DFT results

Zr2Pd9Ge (space group P4/mmm), Nb substituting for Zr, 1 in 4 by PET-OMat-S (machine-learned potential) → substitutional energy 1.87 eV
cubic PtBiSe (space group No. 198), Pb substitutional on Bi, 1-in-8 replacement by HSE06 → substitutional energy -0.14 eV
tetragonal MgPt4PdSb (space group No. 123) by HSE06 → average DOS within approximately ±0.4 eV of the Fermi level 0.287 states/eV per atom
orthorhombic CsAuZnSe2 (space group No. 67), Al substitutional on Zn, dopant: Al, 12.5% by HSE06 → calculated maximum gap around the Fermi energy 2.651 eV, calculated E_gap (HOMO-LUMO) 0.000 eV
CsCl-type IrAl, Cr substitutional on Al, 1-in-16 replacement by GGA-PBEsol → average DOS within approximately ±0.4 eV of the Fermi level 0.328 states/eV per atom, degree of spin polarisation around E_F 26.25 %, M_tot per cell 3.706 μ_B, largest atomic spin magnetic moment 2.833 μ_B
tetragonal YScAs2O8 (space group No. 119), neutral As-on-Sc antisite defect, 48-atom simulation cell, with respect to the elemental phases by HSE06 → formation enthalpy 8.54 eV
monoclinic ZrSn3Se8 (space group No. 10), As substitutional on Se (site 1 of 3), 1-in-16 replacement by HSE06+D3(BJ) → calculated E_gap (HOMO-LUMO) 0.000 eV
monoclinic Ge5Te6 (space group No. 12), Sb substitutional on Ge (site 2 of 3), 1-in-15 replacement by LDA (remark: doubtful: it includes the strain energy of another functional's geometry) → substitutional energy 0.00 eV
orthorhombic Rb3Li3Zn2CdS6 (space group No. 22) by evGW0@r2SCAN → calculated energy gap 4.21 eV
hexagonal Ti2AlN (space group No. 194) by r2SCAN+rVV10 → average DOS within approximately ±0.4 eV of the Fermi level 0.429 states/eV per atom
orthorhombic Ga4AlPSb4 (space group No. 44) by GGA-PBEsol → mean atomic volume 26.8 Å³/atom
orthorhombic HfTiV2O8 (space group No. 65) by r²SCAN → enthalpy of formation -3.03 eV per atom
monoclinic Y4GeBiSe2 (space group No. 10), neutral Se interstitial, 32 atoms/cell by r2SCAN+rVV10 → average DOS within approximately ±0.4 eV of the Fermi level 0.259 states/eV per atom
LiZr3 (space group I4/mmm), neutral Li vacancy, 32-atom cell, Zr-rich by HSE06 (remark: doubtful: it includes the strain energy of another functional's geometry) → formation enthalpy 2.74 eV
Nb2WS4Se2, P substituting for Se in a sheet, 1 in 8 by HSE06 (remark: doubtful: it includes the strain energy of another functional's geometry) → substitutional energy 1.41 eV
orthorhombic Pd4Ge (space group No. 65) by rev-vdW-DF2 → average DOS within approximately ±0.2 eV of the Fermi level 0.459 states/eV per atom